DFT results

Q: What does B3LYP-D4/C-PCM with no outer waters give for Fe(C2H8N2)3³⁺ (aq) (octahedral, doublet, ligand bound by 6 amine N; ligand, in any protonation state: ethylenediamine)?
A: The N–H bond length for the most positively charged H is 1.026 Å, the zero-point energy is 930.4 kJ/mol and the Fe coordination number is 6.